DFT results

crystal  method  remark  result
P63/mmc BN(0001) on P-4m2 HgCdTe2(100) [zincblende (110)], fit 4  r2SCAN+rVV10  -  work of separation 0.209 J/m²; shortest distance across 3.53 Å; interface dipole -0.152 eV
Fm-3m NaF(100) on P21/m Zn3Mo2O9(10-2)  r2SCAN+rVV10  -  work of separation 0.360 J/m²; shortest distance across 1.97 Å; interface dipole -0.883 eV
Fm-3m ThN(100) on Fm-3m CaSe(100)  r2SCAN+rVV10  this method failed a lab check: work of separation  work of separation 0.749 J/m²
spinel ZnRh₂O₄(100) covered by fcc Al(100)  r2SCAN+rVV10  this method failed a lab check: work of separation  work of separation 5.11 J/m²
hexagonal LiO(0001) covered by hexagonal BeO(0001)A  r2SCAN+rVV10  -  work of separation 1.59 J/m²; shortest distance across 1.84 Å; interface dipole 1.47 eV
I4/mmm Sm2O2Te(103) on Fm-3m CsF(110)  r2SCAN+rVV10  -  work of separation 0.630 J/m²; shortest distance across 2.31 Å; interface dipole 2.96 eV
cubic BaZrO₃(100) covered by hexagonal Ru(101̄0)  r2SCAN+rVV10  this method failed a lab check: work of separation  work of separation 2.02 J/m²
F-43m CuCl(110) on Fd-3m Si(100), fit 3  r2SCAN+rVV10  -  work of separation 1.14 J/m²; shortest distance across 2.18 Å; interface dipole 0.335 eV
cubic NaBr(100) covered by bcc W(100)  r2SCAN+rVV10  this method failed a lab check: work of separation  work of separation 0.528 J/m²
cubic CdTe(110) covered by trigonal Si₃N₄(101̄0)  r2SCAN+rVV10  -  work of separation 0.801 J/m²; shortest distance across 2.18 Å; interface dipole -0.198 eV
P42/mnm ZnF2(100) on P2/c MgWO4(010)  r2SCAN+rVV10  -  work of separation 1.02 J/m²; shortest distance across 1.91 Å; interface dipole 1.28 eV
Pt(111)/Ca-terminated orthorhombic perovskite-structured CaSnO₃(010) stack  r2SCAN+rVV10  this method failed a lab check: a work of adhesion's change between two substrates  work of separation 1.20 J/m²; work of adhesion (at most twice the metal's surface energy) 1.20 J/m²; contact angle 115 degrees
P6422 TaSi2(0001) on Fm-3m VN(100)  r2SCAN+rVV10  -  work of separation 2.42 J/m²; shortest distance across 2.14 Å; contact potential 0.623 eV
orthorhombic Rb₂PtS₂(001) covered by antifluorite K₂S(110)  r2SCAN+rVV10  -  work of separation 0.460 J/m²; shortest distance across 3.09 Å; interface dipole 0.802 eV
P-3m1 Ti2O(01-11) on P63/mmc Li3P(10-10)  r2SCAN+rVV10  this method failed a lab check: work of separation  work of separation 0.965 J/m²
fcc Cu(100) covered by cubic ScS(100)  r2SCAN+rVV10  -  work of separation 1.56 J/m²; shortest distance across 2.86 Å; contact potential -1.76 eV